{"formula": "TiBr4* + SiI3* → TiBr3* + SiBrI3* over Si-terminated TiSi(210), with the axes ordered b < c < a", "xc": "rev-vdW-DF2", "remark": "close to its periodic image, so may depend on the cell's size", "stretched Ti-Br bond length in the TS geometry (bond breaking) [Å]": 3.69, "Br-Si bond length in the transition state (forming bond) [Å]": 3.13, "abs(ν_imag) at the TS, rigid slab [cm⁻¹]": 45, "net Bader charge of the adsorbate at the transition state [e]": -1.34, "zero-point energy contribution to the forward activation barrier [eV]": 0.00}